Simulation summary

## Si1 Te1 [Cmc2<sub>1</sub>], temperature: 300
Boltzmann equation in r²SCAN+rVV10 results
orientation-averaged phonon thermal conductivity at 300 K from r²SCAN Boltzmann transport calculations: 9.37 W/(m K)
κ<sub>lat</sub> along the lowest-conductivity axis (T = 300 K, BTE, r²SCAN): 1.46 W/(m K)
r2SCAN Boltzmann-transport lattice thermal conductivity anisotropy (highest/lowest direction) at 300 K: 9.55
average phonon linewidth-to-frequency ratio at 300 K from the Boltzmann transport equation with r2SCAN: 0.78 %
proportion of κ<sub>L</sub> due to wave-like phonon tunnelling at 300 K (Boltzmann equation, r2SCAN): 0.26 %